Simulation summary

LaCu2Ga in R-3m, No. 166
functional: r²SCAN
interband ε2 (0.5 eV): 61
interband ε2 (0.75 eV): 44
interband ε2 (1 eV): 31
interband ε2 (1.25 eV): 22
interband ε2 (1.5 eV): 21
interband ε2 (2 eV): 12

Pd7Pt2Bi2 in Imm2, No. 44
functional: r²SCAN
interband ε2 (0.5 eV): 114
interband ε2 (0.75 eV): 79
interband ε2 (1 eV): 56
interband ε2 (1.25 eV): 41
interband ε2 (1.5 eV): 34
interband ε2 (2 eV): 21

TaMo2Si6 in C222
functional: r²SCAN
interband ε2 (3 eV): 21
interband ε2 (5 eV): 23

LaCu2Al9 in I41/amd
functional: r²SCAN
interband ε2 (3 eV): 16
interband ε2 (5 eV): 5.2

Sc4CuAl12 in Im-3m, No. 229
functional: r²SCAN
interband ε2 (3 eV): 20
interband ε2 (5 eV): 9.9

MgZn2Sb2 in P-3m1, No. 164
functional: r²SCAN
interband ε2 (0.5 eV): 2.2
interband ε2 (0.75 eV): 1.7
interband ε2 (1 eV): 2.2
interband ε2 (1.25 eV): 3.3
interband ε2 (1.5 eV): 5.3
interband ε2 (2 eV): 14

Sr2Pd3AsP2 in Immm, No. 71
functional: r²SCAN
interband ε2 (3 eV): 8.0
interband ε2 (5 eV): 6.3

W2Al5 in P4/mbm, No. 127
functional: r²SCAN
interband ε2 (3 eV): 11
interband ε2 (5 eV): 14

Ca2CoGa4Ge2 in I4/mmm, No. 139
functional: r²SCAN
interband ε2 (3 eV): 22
interband ε2 (5 eV): 8.9

A15 V3Pd
functional: r²SCAN
interband ε2 (3 eV): 17
interband ε2 (5 eV): 8.6

AuIrTe4 in P2/m, No. 10
functional: r²SCAN+rVV10
interband ε2 (3 eV): 16
interband ε2 (5 eV): 7.7

Nb5Cu4Ge4 in I4/m, No. 87
functional: r²SCAN
interband ε2 (3 eV): 17
interband ε2 (5 eV): 11

Mg3Ga4 in Immm, No. 71
functional: r²SCAN
interband ε2 (3 eV): 8.9
interband ε2 (5 eV): 2.1

CrPdP in P-62m, No. 189
functional: r²SCAN
interband ε2 (3 eV): 13
interband ε2 (5 eV): 6.9

Ba2Au4GeSb3 in P-4m2, No. 115
functional: r²SCAN+rVV10
interband ε2 (0.5 eV): 66
interband ε2 (0.75 eV): 31
interband ε2 (1 eV): 23
interband ε2 (1.25 eV): 17
interband ε2 (1.5 eV): 12
interband ε2 (2 eV): 15

Zr2MoSi2 in P4/mbm, No. 127
functional: r²SCAN
interband ε2 (0.5 eV): 55
interband ε2 (0.75 eV): 39
interband ε2 (1 eV): 33
interband ε2 (1.25 eV): 35
interband ε2 (1.5 eV): 31
interband ε2 (2 eV): 22

Sc3Ru3Ge2P in P-62m, No. 189
functional: r²SCAN
interband ε2 (3 eV): 19
interband ε2 (5 eV): 9.8

Sr3Ga4Al2 in C2/m, No. 12
functional: r²SCAN
interband ε2 (0.5 eV): 44
interband ε2 (0.75 eV): 24
interband ε2 (1 eV): 19
interband ε2 (1.25 eV): 18
interband ε2 (1.5 eV): 21
interband ε2 (2 eV): 26

Y2PdCuAl4 in Amm2, No. 38
functional: r²SCAN
interband ε2 (3 eV): 12
interband ε2 (5 eV): 8.5

Mg2Zr2Pt3 in R3m, No. 160
functional: r²SCAN
interband ε2 (3 eV): 10
interband ε2 (5 eV): 9.6

La2Zn5Si3 in P-4m2, No. 115
functional: r²SCAN
interband ε2 (3 eV): 14
interband ε2 (5 eV): 7.7

Zr8ON2 in C2/m, No. 12
functional: r²SCAN
interband ε2 (3 eV): 13
interband ε2 (5 eV): 7.8

CoCuP in P4/nmm
functional: r²SCAN
interband ε2 (0.5 eV): 25
interband ε2 (0.75 eV): 22
interband ε2 (1 eV): 19
interband ε2 (1.25 eV): 25
interband ε2 (1.5 eV): 25
interband ε2 (2 eV): 15

LaYbS3 in Cmcm, No. 63
functional: r²SCAN
interband ε2 (3 eV): 1.7
interband ε2 (5 eV): 7.7